Simulation summary

| formula | symmetry | system | method | remark | result |
|---|---|---|---|---|---|
| amorphous In-Ga-Zn oxide (In:Ga:Zn = 1:3:2) | - | O atom (bonded to 1 In, 1 Ga and 2 Zn at 1.89 to 2.26 Å), defect-free, quenched sample 8 | HSE06 on r²SCAN geometries | such values missed their lab check; a learned potential made the glass | quadrupole coupling C_Q of ¹⁷O 3.41 MHz |
| clean α-Al2O3(0001) surface | - | band of the antisymmetric Si-C stretch of CH3 bonded to Si (mixed with the rock of CH3 bonded to Si; one mode per cell) at the reacting site after the step SiMe3Cl → SiMe3* + Cl*, simulation cell of 1.4 nm² | DFT (PBEsol) | such values missed their lab check in r2SCAN+rVV10; other bonds also changed, which the equation doesn't show; the product may have lower forms | harmonic wavenumber 674 cm-1 |
| α-cristobalite SiO2 (101) with silanol number αOH = 4.9 nm⁻² (single silanols) | - | O atom (in Cl3HMoO2; bonded to H, O and Mo; donating an H bond to O) of the adsorbed product of the step O-MoCl4* + H2O2 → O-MoCl3(OOH)* + HCl (earlier: MoCl5 binds at O-H and loses Cl as HCl), adsorption density 0.61 nm⁻² | HSE06 ΔSCF on r²SCAN+rVV10 geometries | not checked against measurements; the product may have lower forms; less sure, as electrons probably drifted into a level that the hole pulls down | core-level O 1s binding-energy shift (relative to O bonded to H and O in gaseous H2O2) -0.55 eV |
| elemental silicon | - | Se_Si-Ni_i associate, most favourable atomic arrangement for each defect charge | DD-r²SCAN | - | relaxation volume (charge 0) 7.0 Å³; slope of the formation energy with tensile biaxial strain in the (001) plane (charge 0, minimum over orientations) -86 meV/%; slope of the formation energy with tensile biaxial strain in the (001) plane (charge 0, maximum over orientations) 6 meV/%; slope of the formation energy with tensile strain under uniaxial stress along [110] (charge 0, minimum over orientations) -48 meV/%; slope of the formation energy with tensile strain under uniaxial stress along [110] (charge 0, maximum over orientations) 9 meV/% |
| rutile SnO2 | P42/mnm | Sb on Sn's site next to Zn on Sn's site, charge +1, spin 1, about C1 symmetry, nucleus: O with 2 Sn at 2.17 to 2.18 Å and 1 Zn at 2.22 Å, 2.9 Å from the atom with the most spin | DD-PBE0 on HSE06 geometries | - | isotropic ¹⁷O hyperfine coupling a -24.6 MHz; axial ¹⁷O hyperfine coupling b (A∥ = a + 2b) -66.4 MHz; quadrupole coupling eQVzz/h of ¹⁷O -13.7 MHz; net spin on the atom (in its Voronoi cell) 0.923 electrons |
| Al(CH3)2Cl2* on Al-terminated Ni2Al3(10-11) | - | - | rev-vdW-DF2 | - | net Bader charge on the adsorbate -0.97 e; work function change on adsorption (one adsorbate per 1.21 nm²) 0.15 eV; highest harmonic wavenumber of the adsorbate 3010 cm-1 |
| GaP | F-43m | recoiling Ga atom, bonded to 4 P, 144-atom cell at 0 K, kicked about 3° off [-1-1-1], 68° from pointing at a bonded neighbour, on a line that passes 2.1 Å from the P atom 4.0 Å ahead, one trajectory after a recoil of 9.95 eV | PBEsol on r²SCAN geometries | not checked against measurements | potential energy over the perfect crystal's (at the trajectory's highest frame) 7.92 eV |
| single Pb adatom on TiN(111) with 1 ML of O occupying the sites of the next N layer | - | - | transition-state theory on r²SCAN+rVV10 | this method missed its lab check on barriers; an idealized termination | rate per path of hopping in the easiest direction (25 °C) 2.4e+07 s⁻¹; rate per path of hopping in the easiest direction (100 °C) 2.2e+08 s⁻¹; rate per path of hopping in the easiest direction (250 °C) 2.8e+09 s⁻¹; rate per path of hopping in the easiest direction (400 °C) 1.2e+10 s⁻¹ |
| clean Cu(110) | - | ordered monolayer of the carboxylic acid C9H18O2 (R-COOH → RCOO* + ½ H2, R = octyl), surface density 3.72 molecules per nm², 1 in each cell | BEEF-vdW on rev-vdW-DF2 geometries | not checked against measurements | work function of the uncoated surface 4.66 eV |
| conversion of [TaO(OH)4(H2O)]⁻ by C7H6O3 into [TaO(C7H4O3)(OH)2(H2O)]⁻ plus 2 H2O in aqueous solution | - | ligand, in any protonation state: salicylate | ωB97M-V/SMD//B3LYP-D4 with 12 explicit outer waters plus a DLPNO-CCSD(T) correction found without them | not checked against measurements, and ωB97M-V/SMD's mean absolute error on binding constants is 2.5 log units | log10 of the equilibrium constant at 25 °C 11.6 |
| aqueous cleavage of the Hf-O bond of Hf(OH)3-OY(OH)2(H2O) (a cluster model of doped or mixed HfO2) by acid hydrolysis with H3O⁺ | - | extra explicit H2O: 3, etchant: 1 mol/L, reaction type: hydrolysis | ωB97M-V/SMD//B3LYP-D4 | this method missed its lab check; includes the metal's uptake of water; the metal may hold too few waters; forms with a further bridge, which can be much lower, were left out | Gibbs energy of the reactant complex relative to the separated reactants (25 °C) -158.8 kJ/mol |
| SnSSe (S-Sn-Se from the bottom) on ZrSe2 bilayer sliding from AbC AcB to AbC BaC stacking | - | stacking written from the bottom layer up, anion sites capitalized, lattice mismatch fully accommodated by strain | DFT-LDA | not checked against measurements; rough, as the gap is nearly or fully closed | change in the electrostatic potential step (vacuum above minus below) -190.2 mV; switchable 2D polarization (half the magnitude of the change in the vertical dipole per area) 0.842 pC/m; sliding barrier (out of AbC AcB stacking) 27.24 meV per unit cell; sliding barrier per area (out of AbC AcB stacking) 2.295 meV/Å²; sliding barrier (out of AbC BaC stacking) 8.02 meV per unit cell; peak interlayer shear stress (out of AbC AcB stacking) 482 MPa |
| O-deficient, Zn-doped monoclinic Hf0.5Zr0.5O2 (P21/c), 3.12% of cation sites holding Zn and 1.56% of O sites empty for charge neutrality | - | epitaxial constraint: polar phase (111), biaxial strain +2%, orientation of lowest energy for this phase, 1 SQS, Zr16Hf15ZnO63 | r2SCAN meta-GGA | not checked against measurements | mean static permittivity (at fixed strain) 20.2; static permittivity normal to the film (at fixed strain, with its long axis at about 55° to the film's normal, its twofold axis at about 55° to the film's normal and the normal within its obtuse angle) 21.3; mean optical permittivity 4.81; lowest principal static permittivity (at fixed strain) 17.1; middle principal static permittivity (at fixed strain) 21.3; highest principal static permittivity (at fixed strain) 22.1 |
| amorphous hydrogenated silicon-rich nitride (SiN:H) with 13 atomic percent hydrogen (simulation cell Si52N56H16) | - | reaction Si-H + NH3 → Si-NH2 + H2 of one molecule with one Si-H bond, at one 1.49 Å bond picked for a low product, with the attacked Si bonded to 1 H, 2 N and 1 Si, and the leaving H to 1 Si | transition-state theory on r²SCAN+rVV10 | not checked against measurements; the glass is a bond-switching model; may be several orders of magnitude too high; no tunnelling or back reaction | log10 of the rate constant in s⁻¹ (once the molecule is beside the bond, 25 °C) -6.2; log10 of the rate per bond in s⁻¹ (in equilibrium with the gas at 1 bar, 25 °C) -6.7 |
| O vacancy with added 2 H near the interface of SiO2 on Si0.75Ge0.25(001) strained to Si | - | within Si0.75Ge0.25, 0.3 Å from interface no. 1 | r2SCAN meta-GGA | one site in one model; a metastable level in HSE06; the same calculation in HSE06 missed its lab check | transition level above valence band of Si0.75Ge0.25 (+2/+1) 0.24 eV |
| hydroxylated monoclinic HfO2(001), with 7.6 bridging OH per nm² | - | reaction O-H* + AlEt3 → O-AlEt2* + C2H6 (first ligand exchange), 1.06 nm² cell | r²SCAN+rVV10 | this method missed its lab check on barriers | activation barrier (from the adsorbed state) 0.32 eV; transition-state energy (relative to the separated reactants) -1.71 eV; reverse barrier (from the adsorbed products) 0.98 eV; overall barrier (largest rise from any state to a later one, desorption included) 0.32 eV |
| amorphous In-Ga-O with In:Ga = 1:2 | - | O atom (bonded to 2 In and 1 Ga at 1.91 to 2.05 Å), pristine structure from quench run 3 | HSE06 on r²SCAN geometries | such values missed their lab check; a learned potential made the glass | quadrupole coupling C_Q of ¹⁷O 5.47 MHz |
| InGaZnO4 | P2/m | Li on Zn's site next to Sn on In's site, with its cations ordered, on the In site with 6 O neighbours at a mean 2.19 Å, net spin 2 μB at charge +2 and 1 μB at charge +1 | HISS | the pair isn't bound at some charges; such values missed their lab check | vertical emission energy if radiative (electron capture at charge +2) 2.17 eV; vertical photoionization energy (hole release from charge +2) 1.87 eV |
| amorphous Ga-Zn-O with Ga:Zn = 2:1 | - | O atom (bonded to 1 Ga and 2 Zn; 2.94 Å from the defect) at an O vacancy holding one H (charge +1; as H on metal; the missing O was bonded to 2 Ga and 1 Zn; nearest metals Ga at 1.6 Å, Zn at 1.9 Å, Ga at 2.1 Å, Zn at 3.4 Å and Zn at 3.7 Å) | HSE06 on r²SCAN geometries | such values missed their lab check; a learned potential made the glass | quadrupole coupling C_Q of ¹⁷O -5.33 MHz |
| conversion of adsorbed Cu(acac)2 into adsorbed Cu(acac) plus adsorbed acac on Al-terminated θ-CuAl2(001) covered beforehand with 3.8 CH3 per nm² | - | 1.83 nm² cell, acac: acetylacetonate | rev-vdW-DF2 | this method missed its lab check on clean surfaces' barriers; the surface itself rearranges; an adsorbed state may be short-lived; it may split as it lands; the search may have missed a lower arrangement of the layer | activation barrier from the adsorbed reactant 0.37 eV |
| threefold As with two Ga and one As neighbour, carrying a dangling bond, near the interface of Al2O3 on As-terminated GaAs(001) | - | 1.6 Å into the GaAs from interface 2, the lower As-terminated (001) face of GaAs against Al2O3, total charge 0, reaction: As• + NH3 → As-NH2 + H | r2SCAN meta-GGA | one path at one site in one model; the released atom ends up bonded, not free; an end point may not be fully relaxed; the bonds that change differ from those named; the path dips below its start; the reactants have a lower arrangement; not checked against measurements | reaction energy (final less initial state) -0.59 eV |
| clean Pd(111) | - | surface Pd atom (bonded to 9 Pd, and to N of the adsorbate; 0.1 Å above the adsorbate-free surface's top heavy atom; one of 2 alike) beside intact adsorbed SiMe2(NMe2)2, adsorption density 0.95 nm⁻² | r²SCAN ΔSCF on r²SCAN+rVV10 geometries | its lab check passed, but had no case like this | core-level Pd 3d5/2 binding energy (from the Fermi level, calibrated to one measured line) 335.12 eV; core-level Pd 3d5/2 binding-energy shift (relative to the substrate's own line) 0.03 eV; initial-state part of the Pd 3d5/2 shift (relative to the substrate's own line) 0.05 eV; final-state (screening) part of the Pd 3d5/2 shift (relative to the substrate's own line) -0.02 eV |
| bilayer WSSe with the Se–Se interface (S–W–Se/Se–W–S) and AbA BcB stacking | - | 8 GPa pressure applied perpendicular to the layers, first letter is the lowest site, anion sites in capitals | r²SCAN+rVV10 | not checked against measurements | electron transfer from the lower layer to the upper 3.88 ×10¹² cm⁻² |
| amorphous In-Ga-Zn oxide (In:Ga:Zn = 2:1:3) | - | nearest metal to an H on metal at an O vacancy holding two H (charge +2) | LAK ΔSCF on r²SCAN geometries | not checked against measurements; a learned potential made the glass; without the cell's charged background, about 0.2 eV higher per unit of positive charge; some sites include a lasting rearrangement of the glass | core-level In 3d binding-energy shift (relative to its element's mean in the defect-free film, mean over 4 sites where that is In) 0.26 eV; core-level In 3d binding-energy shift (relative to its element's mean in the defect-free film, lowest of 4 sites where that is In) 0.13 eV; core-level In 3d binding-energy shift (relative to its element's mean in the defect-free film, highest of 4 sites where that is In) 0.41 eV |